Crystal  Space group  Theory  Lowest optical-branch frequency at the BZ center (negative for an imaginary mode) [cm⁻¹]
tetragonal YNi$_2$Si$_2$  I4/mmm, tetragonal  PET-OMat-S (machine-learned potential)  141.3